Compound; Symmetry; Method; Remark; Energy of mixing from Fe5Sn and Fe5Pb in the Cmmm structure [meV/atom]
monoclinic Fe10SnPb; C2/m, monoclinic; r2SCAN; doubtful: it includes the strain energy of another functional's geometry; 2.419